{"formula": "tetragonal MgAgAuGeS4", "sg": "I-4, No. 82", "xc": "HSE06", "remark": "doubtful: it includes the strain energy of another functional's geometry", "energy of mixing from MgAg2GeS4 and MgAu2GeS4 in the I-4 structure [meV/atom]": -1.397}